Calculated properties

Si–Ge scission in SiGe by F⁻(aq) with NH4⁺(aq) (cluster model: SiH3-GeH3), microsolvated by 3 additional H2O, c(preassociated etchant) = 1 mol/L, associative path / ωB97M-V/C-PCM//B3LYP-D4 (remark: this method missed its lab check; no saddle was found, so a constrained structure stands in for it) / Gibbs free energy of TS2 (Si–Ge bond cleavage) relative to the separated reactants at 25 °C 62.4 kJ/mol / free-energy change at 25 °C on going from the isolated reactants to the third transition state (formation of the Si-O bond) 66.1 kJ/mol
amorphous oxide with a metal composition of In:Ga:Zn = 1:3:2, Zn atom (neighbours O at 1.87, 1.92, 1.97 and 2.30 Å; nearest metal Ga at 2.87 Å; 2.61 Å from the defect) at an O vacancy (charge +2; the missing O was bonded to 2 Ga and 1 Zn; nearest metals Ga at 1.9 Å, Zn at 2.6 Å, Ga at 2.6 Å, Ga at 3.3 Å and Zn at 3.4 Å) / LAK ΔSCF on r2SCAN geometries (remark: not checked against measurements; a learned potential made the glass; without the cell's charged background, about 0.2 eV higher per unit of positive charge) / ΔBE(Zn 2p) relative to the Zn mean in the defect-free film 0.01 eV
reaction Al(C2H5)3Cl* + ZrCpCl2* → Zr(C2H5)CpCl2* + Al(C2H5)2Cl* on Al-terminated D023-ZrAl3(110) / harmonic transition-state theory on rev-vdW-DF2 (remark: this method missed its lab check on barriers; a bond is so stretched that an adsorbate may be little more than its pieces; further bonds break past the saddle) / log10 k_b (s⁻¹ per site, unit coverages) at 300 °C -0.5
MoO2F2* dissociation to MoO2F* + F* on Zn/Mo(110) with 14.3 Zn atoms/nm², supercell area of 1.12 nm² / r2SCAN+rVV10//rev-vdW-DF2 (remark: the same calculation in rev-vdW-DF2 missed its lab check on clean surfaces' barriers) / forward activation barrier from the adsorbed reactant 0.60 eV / apparent activation barrier, referenced to the gas-phase reactant -1.07 eV / transition-state destabilization relative to the clean surface, both energies referenced to the gas (positive = less stable) 3.03 eV
the reaction Rh(Cp)* → Rh* + (Cp)* on Rh(211) / harmonic transition-state theory on r2SCAN+rVV10//rev-vdW-DF2 (remark: the same calculation in rev-vdW-DF2 missed its lab check on barriers; an adsorbate's ring lies on the surface, and has nearly left its metal; the slab's lower magnetic state isn't used) / log10 of the forward rate constant in s⁻¹ at 200 °C 7.9 / log10 of the forward rate constant in s⁻¹ at 300 °C 8.7 / log10 of the forward rate constant in s⁻¹ at 400 °C 9.3
zinc-blende Ge0.5Si0.5, Ir substituting for Ge (Ir_Ge), ordered model, charge q = 0, spin moment 1 μ_B / PBEsol (partly with r2SCAN force constants) + T-matrix and Boltzmann transport (remark: the same calculation in r2SCAN missed its lab check; leaves out scattering by the defect's spin or reorientation; from a small supercell, whose images affect the defect strongly; the real, disordered material conducts heat much less well) / lattice thermal conductivity at room temperature for a defect concentration of 1 × 10¹⁷ cm⁻³ 107 W m-1 K-1 / lattice thermal conductivity (LTC) with 1 × 10^18 defects/cm^3 at room temperature 95.3 W m-1 K-1 / k_L (300 K, defect conc. 1e19 cm⁻³) 66.8 W m-1 K-1 / phonon thermal conductivity at room temperature and a defect density of 1 × 10²⁰ cm⁻³ 31.1 W m-1 K-1
otherwise H-saturated diamond(001)-2×1 slab, reaction PH2* → PH* + H* (decomposition of an adsorbed fragment; the group's H moves to a surface C atom that is bonded to its site) at the two atoms of one dimer (C-PH2 and bare C), 1.01 nm² supercell / r2SCAN+rVV10 (remark: this method missed its lab check on barriers) / barrier height 0.68 eV / activation energy of the reverse reaction 1.70 eV
trimolybdenum silicide in Pm-3n, vacancy-mediated migration of Na, substitutional on the Mo site, paired with V_Mo / r²SCAN / Bader atomic charge of sodium in the transition-state configuration 0.73 e / transition-state sodium magnetic moment 0 Bohr magnetons / saddle-point relaxation volume 1.1 Å3 / minimum Na-Mo distance at the transition state 2.54 Å / minimum Na-Si distance at the transition state 2.69 Å
amorphous In-Ga-O with In:Ga = 1:2, O atom (bonded to 1 In and 2 Ga; 3.17 Å from the defect) at interstitial H (charge -1; as a hydroxyl; nearest metals Ga at 2.5 Å, Ga at 2.6 Å, In at 2.6 Å, Ga at 2.8 Å and In at 2.8 Å) / r²SCAN (remark: such values missed their lab check; a learned potential made the glass; metals trap two of the electrons, and in HSE06 such forms are almost never as stable as charge +1; includes a lasting rearrangement of the glass) / oxygen-17 quadrupolar coupling C_Q 5.49 MHz / quadrupolar asymmetry parameter η_Q 0.52
amorphous phase of Al2SiO5, reaction Si-O + H2 → Si-H + H-O of one molecule with one Si-O bond, for cleavage of an individual 1.57 Å Si–O bond chosen for a low-lying transition state, target Si bearing 4 O, departing O shared by 1 Si and 1 Al, bridging angle 147° / r2SCAN on r2SCAN+rVV10 geometries (remark: not checked against measurements; a learned potential made the glass; the search is unsure in glasses with a metal) / initial-state energy (molecule next to the bond) referenced to the free gas and the bare glass 0.20 eV
tungsten in Pm-3n, A15-type, sheared along [100] on the (011) plane, remaining stresses relaxed to zero / r²SCAN (remark: this method missed its lab check) / ideal shear strength (first maximum of the true stress) 21.6 GPa / ideal-strength-to-shear-modulus ratio 0.199
gaseous FeBr(CO)3, name: bromotricarbonyliron / G0W0@ωB97X-D3(BJ)//ωB97X-D3(BJ) (remark: not checked against measurements; a ground state's spin is unsure) / binding energy of the occupied level numbered 7 from the HOMO, degenerate sets counted once 9.9 eV / binding energy of the occupied level numbered 8 from the HOMO, degenerate sets counted once 10.0 eV / binding energy of the occupied level numbered 9 from the HOMO, degenerate sets counted once 10.2 eV / binding energy of the occupied level numbered 10 from the HOMO, degenerate sets counted once 10.5 eV / binding energy of the occupied level numbered 11 from the HOMO, degenerate sets counted once 10.6 eV / binding energy of the occupied level numbered 12 from the HOMO, degenerate sets counted once 10.8 eV
clean Ru(0001), band of the antisymmetric N-H stretch of NH2 bonded to two Ru (one mode per cell) at the reacting site after the step NH3 → NH2* + H* (NH3 dissociates at a bond to H), 1.0 nm² surface cell / rev-vdW-DF2 (remark: not checked against measurements; the product may have lower forms) / integrated IR absorption intensity per cell, polarised along the surface normal 0.1 km/mol
gallium nitride, Mn–Li complex (Mn_Ga–Li_Ga), charge 0, spin 1, about Cs symmetry, nucleus: Mn with 4 N at 1.71 to 1.84 Å, part of the defect and with the most spin / HSE06 (remark: not checked against measurements; the sign means little, as η is near 1) / nuclear quadrupole coupling constant of ⁵⁵Mn 18.0 MHz / electric field gradient asymmetry parameter 0.90
chlorinated monoclinic HfO2(-111), with 9.2 Cl per nm², reaction Hf(OiPr)* + Cl* + iPrOH(g) → Hf(OiPr)2* + HCl(g) at a top Hf atom (originally bonded to 4 O and 3 Cl), 1.31 nm² cell / ωB97M-V//r2SCAN+rVV10 (remark: not checked against measurements; a state may be metastable; includes the strain of a crowded layer; may include a rearrangement of the surface) / ΔE_rxn for the ligand-uptake step -0.10 eV
reaction Sc(Me-amd)2* → Sc(CH3NC(CH3)NCH2)(Me-amd)* + H* on Sc/Si-terminated ScSi(010) (axes c < a < b), Me-amd: N,N'-dimethylacetamidinate / r2SCAN+rVV10//rev-vdW-DF2 (remark: this method puts whole depositions too far uphill) / ΔE_r (each adsorbed species calculated separately) 0.01 eV
aqueous cleavage of the Si-Si bond of SiH(OSiH3)2-SiH3 (a cluster model of silicon's native oxide) by F⁻ with NH4⁺, microsolvated by 3 additional H2O, c(preassociated etchant) = 1 mol/L, associative path / LC-ωPBE-D3(BJ)/SMD//B3LYP-D4 (remark: this method missed its lab check; B3LYP-D4 and ωB97M-V disagree, so the saddle may be misplaced) / Gibbs free energy of activation ΔG‡ at 25 °C for the greatest climb from the reactants or any previously reached minimum 71.9 kJ/mol / decadic logarithm of the Eyring–Polanyi rate per bond in s⁻¹ at 25 °C with the pre-formed etchant complex at 1 mol dm⁻³ 0.2
amorphous In-Zn-O with In:Zn = 5:1, O atom (bonded to 3 In; to 4 In without the defect; 3.30 Å from the defect) at an O vacancy (charge +2; the missing O was bonded to 2 In and 1 Zn; nearest metals Zn at 2.1 Å, In at 2.5 Å, In at 2.5 Å, Zn at 2.6 Å and In at 3.4 Å) / r²SCAN (remark: such values missed their lab check; a learned potential made the glass) / oxygen-17 quadrupolar coupling C_Q 5.75 MHz / quadrupolar asymmetry parameter η_Q 0.36
non-polar orthorhombic (Pbcn) HfO2 with Y on 6.25% of the cation sites and compensating vacancies on 1.56% of the O sites, clamped to the polar phase's (001) plane at -3% biaxial strain, in its own lowest orientation, one quasi-random Hf30Y2O63 cell / r2SCAN+rVV10 / average AIM (Bader) charge of Y 2.25 e / average AIM (Bader) charge of Hf 2.72 e / average AIM (Bader) charge of O -1.37 e
product complex of the gas-phase ligand exchange Sb(N(CH3)2)3 + Al(CH3)3 → Sb(N(CH3)2)2(CH3) + Al(N(CH3)2)(CH3)2, spin singlet / r2SCAN-D4//ωB97X-D3(BJ) (remark: not checked against measurements) / enthalpy at 298 K with respect to the infinitely separated reactants -195.4 kJ/mol
indium gallium zinc oxide in R3m, V_O, ordered crystal model, uncharged defect, O site in a 3 Ga/1 Zn coordination shell / HSE06 (partly with r2SCAN force constants) + T-matrix (remark: not checked against measurements; the real, disordered material conducts heat much less well; a lower structure may have been missed; this charge state may not be the stable one) / lowest frequency of resonant phonon scattering, identified from phase shifts, sharp or broad 3.5 THz
alpha-quartz SiO2 in P3221, Ag on Si's site / r2SCAN with HSE06 band edges (remark: less sure for a partly filled d or f shell; an unsure finite-size correction; the carriers may be the host's own; a charge may not be stable; the host's gap may be too narrow) / trap level E_t − E_v (3+/2+) 0.53 eV / trap depth E_c − E_t (3+/2+) 7.27 eV
substrate-free ZrO2 film with a thickness of 6 cation layers, cut parallel to the (001) plane of the polar Pca21 crystal, polar c axis, 1 × 2 in-plane cell, 2 OH⁻/H⁺ pairs (OH⁻ added to the positive face, H⁺ to the negative face), 1 substitutional Y_Zr and 1 interstitial H per 53 Å² cell, dopants at the positive face in its outermost cation layer / LDA on r2SCAN+rVV10 geometries (remark: not checked against measurements; includes a lasting rearrangement of the host) / E_sol relative to bixbyite Y2O3 and H2O (taken up) and monoclinic ZrO2 (given off) -1.274 eV per Y
Si28B6P4O75 model of BPSG with three B and two P for every 14 Si, reaction P-O + CH3OH → P-OCH3 + H-O of one molecule with one P-O bond, attack at P 4-fold coordinated by O, leaving O linked to 1 P and 1 Si with a 151° bond angle, one 1.57 Å bond chosen for low product energy / rev-vdW-DF2 on r2SCAN+rVV10 geometries (remark: the same calculation in r2SCAN+rVV10 missed its lab check on reaction energies; the glass is a bond-switching model) / reaction energy ΔE referenced to the isolated molecule and the bare glass, negative if favorable -0.67 eV